Q: What does PBEsol give for Tl substituting for Hg in Ag2HgSnS2Te2 (C2) (1 in 4) (remark: doubtful)?
A: The net spin moment of the cell is 0.282 μB and the largest spin moment on one atom is 0.036 μB.

Task: estimate the PBEsol+U result for germanium on the iodine site (site 2 of 2) in a sheet of InLiI4O12 (1 in 8).
Answer: net spin moment of the cell 1 μB and largest spin moment on one atom 0.391 μB

Q: What does LDA give for rhodium on the nickel site in 2H-barium nickel trioxide (P6_3/mmc) (1 in 6)?
A: The net spin moment of the cell is 1 μB and the largest spin moment on one atom is 0.465 μB.

Q: What does r²SCAN give for a neutral phosphorus monovacancy (next to 4 In) in orthorhombic AlIn7P4As4 (Cmm2) (32-atom cell) (remark: doubtful)?
A: The net spin moment of the cell is 0.333 μB and the largest spin moment on one atom is 0.035 μB.

Task: estimate the rVV10 result for a neutral sulfur monovacancy in trigonal Zr3SSe5 (P3m1) (36-atom cell) (remark: doubtful: the moment doesn't fit the electron count, so bands are partly filled on this k-mesh).
Answer: net spin moment of the cell 1.081 μB and largest spin moment on one atom 0.117 μB

Q: What does HSE06 give for silicon on the arsenic site in tetragonal Ga4NP2As (P-4m2) (1 in 4) (remark: doubtful)?
A: The net spin moment of the cell is 1 μB.

Q: What does MGGAC give for iron on the zinc site (site 2 of 2) in monoclinic HZn2BO4 (P2_1) (1 in 8)?
A: The net spin moment of the cell is 4 μB and the largest spin moment on one atom is 3.650 μB.

Q: What does WC give for a neutral tantalum-on-indium antisite in orthorhombic InTaO4 (indium orthotantalate) (Pnc2) (24-atom cell) (remark: doubtful: the moment doesn't fit the electron count, so bands are partly filled on this k-mesh)?
A: The net spin moment of the cell is 1.129 μB and the largest spin moment on one atom is 0.439 μB.

Task: estimate the HSE06 result for platinum on the nickel site in orthorhombic Al6Cu3Ni2Co (Cmmm) (1 in 4) (remark: doubtful).
Answer: net spin moment of the cell 2.359 μB and largest spin moment on one atom 1.437 μB

Task: estimate the PBEsol+SOC result for phosphorus on the selenium site in orthorhombic Al2BaSe2Te2 (Cccm) (1 in 8) (remark: doubtful: the moment doesn't fit the electron count, so bands are partly filled on this k-mesh).
Answer: net spin moment of the cell 0.867 μB, largest spin moment on one atom 0.231 μB and largest orbital moment on one atom, in size 0.006 μB

Task: estimate the AM05 result for phosphorus on the silicon site (site 1 of 5) in trigonal Ti3Si5C8 (P3m1) (5% P) (remark: doubtful: the moment doesn't fit the electron count, so bands are partly filled on this k-mesh).
Answer: net spin moment of the cell 0.735 μB and largest spin moment on one atom 0.057 μB

Q: What does r²SCAN+rVV10 give for aluminum on the tin site (site 1 of 2) in rhombohedral Sn2LiNaBr6 (R3) (1 in 6)?
A: The net spin moment of the cell is 1 μB and the largest spin moment on one atom is 0.389 μB.

Task: estimate the r²SCAN+rVV10 result for silver on the rhodium site in tetragonal GaRh2V (I4/mmm) (1 in 16) (remark: doubtful).
Answer: net spin moment of the cell 7.199 μB

Q: What does SCAN+rVV10 give for manganese on the mercury site in zincblende mercury(II) selenide (F-43m) (1 in 16)?
A: The net spin moment of the cell is 4.928 μB and the largest spin moment on one atom is 4.349 μB.

Task: estimate the HSEsol result for zinc on the copper site in tetragonal CuAl2O4 (copper(II) aluminate) (I4_1/amd) (1 in 4).
Answer: net spin moment of the cell 3 μB and largest spin moment on one atom 0.813 μB

Q: What does optB86b-vdW give for Cr substituting for Si in SrSiO3 (Pm-3m) (1 in 8)?
A: The net spin moment of the cell is 2.002 μB and the largest spin moment on one atom is 1.912 μB.